- CuPt-ordered In2SbAs (01-18) surface: r2SCAN+rVV10 specific surface energy 0.58 J m⁻²
- orthorhombic AlCdCuTe3 (510) surface in C2221: r2SCAN+rVV10 specific surface energy 0.50 J m⁻²
- hexagonal GaLiGe (21-30) surface in P63mc: DFT-r2SCAN specific surface energy 0.79 J m⁻²
- tetragonal HoPr2Si2 (110) surface in P4/mbm: DFT-r2SCAN specific surface energy 1.25 J m⁻²
- cubic Ta2BaKO6 (210) surface in Fm-3m: r2SCAN+rVV10 specific surface energy 1.81 J m⁻²
- Ru2TaGe in I4/mmm, (112) surface: r2SCAN+rVV10 specific surface energy 1.76 J m⁻²
- orthorhombic GaPdLa (201) surface in Pnma: DFT-r2SCAN (remark: perhaps lowered by a distortion) specific surface energy 1.08 J m⁻²
- monoclinic PbCs2Te3 (001) surface in C2/m: r2SCAN+rVV10 specific surface energy 0.29 J m⁻²
- hexagonal ZnTi6Sb (20-21) surface in P-6m2: DFT-PBEsol specific surface energy 1.84 J m⁻²
- V20GaSi4C7 in Cmm2, (100) surface: DFT-r2SCAN specific surface energy 2.85 J m⁻²
- Fe2MnSi in Fm-3m, (331) surface: DFT-r2SCAN specific surface energy 2.50 J m⁻²
- hexagonal Al3Zr5C (10-11) surface in P63/mcm: DFT-r2SCAN specific surface energy 1.96 J m⁻²
- tetragonal HfSeI (100) surface in P42/mmc: DFT-r2SCAN specific surface energy 0.24 J m⁻²
- NaLiBi in P-62m, (30-32) surface: r2SCAN+rVV10 specific surface energy 0.52 J m⁻²
- hexagonal Ru2InBa3O9 (20-21) surface in P63/mmc: DFT-r2SCAN (remark: may be polar) specific surface energy 1.02 J m⁻²
- monoclinic Ni7Ta2 (100) surface in C2/m, spin-restricted: DFT-r2SCAN specific surface energy 2.68 J m⁻²
- rhombohedral In2AgLi2 (01-18) surface in R-3m: DFT-r2SCAN specific surface energy 0.57 J m⁻²
- triclinic Nb8Ti7ZrSb8O48 (011) surface in P1: DFT-r2SCAN specific surface energy 0.92 J m⁻²
- LiNbO2 in P63/mmc, (0001) surface: DFT-r2SCAN specific surface energy 1.14 J m⁻²
- monoclinic IrMn3Sc2 (31-1) surface in C2/m: DFT-r2SCAN specific surface energy 1.86 J m⁻²
- hexagonal BiSc2Te (20-21) surface in P63/mmc: DFT-r2SCAN specific surface energy 0.70 J m⁻²
- GaSb in P4/nmm, (102) surface: r2SCAN+rVV10 specific surface energy 0.43 J m⁻²
- monoclinic Ga7SbSe20 (10-1) surface in Cm: r2SCAN+rVV10 specific surface energy 0.14 J m⁻²
- monoclinic AlFeO4 (10-2) surface in P21/c: DFT-r2SCAN specific surface energy 1.79 J m⁻²
- orthorhombic AlIr3Sc2 (151) surface in Cmmm: DFT-PBEsol specific surface energy 2.24 J m⁻²
- orthorhombic Ni5Mn2Ge (031) surface in Pbam: DFT-r2SCAN specific surface energy 1.97 J m⁻²
- hexagonal InB3O6 (21-30) surface in P63mc: DFT-r2SCAN specific surface energy 0.51 J m⁻²
- tetragonal CuWTi (001) surface in P4/nmm: DFT-r2SCAN specific surface energy 2.14 J m⁻²
- wolframite-type MoMgO4 (111) surface: DFT-r2SCAN specific surface energy 0.76 J m⁻²
- tetragonal LaKS4 (110) surface in P4/nbm: r2SCAN+rVV10 specific surface energy 0.48 J m⁻²
- beta-AlAgO2 (110) surface: DFT-r2SCAN specific surface energy 1.16 J m⁻²
- Hf6Cu7Zn16 in Fm-3m, (331) surface: DFT-r2SCAN specific surface energy 1.78 J m⁻²